Simulation summary

According to a mean-field microkinetic model on rev-vdW-DF2 (worse than guessing on published processes), thermal Cu ALD on Cu(111) (Cu(acac)2 + Si2H6) (doses: 10 Pa for 2 s then 100 Pa for 10 s, with 5 s purges, acac: acetylacetonate) (remark: this model missed its lab check; the precursor already loosens a ligand as it lands; the model has no sink for the precursor's carbon, so any that stays limits growth; no growth of Cu, with solid SiO2 favoured; that may be false, as this functional puts deposition too far uphill) has a net Cu gain per ALD cycle at a substrate temperature of 100 °C of 0.0074 atoms/nm², a net Cu gain per ALD cycle at a substrate temperature of 200 °C of 0.00 atoms/nm², a net Cu gain per ALD cycle at a substrate temperature of 300 °C of 0.00 atoms/nm² and a net Cu gain per ALD cycle at a substrate temperature of 400 °C of 0.00 atoms/nm².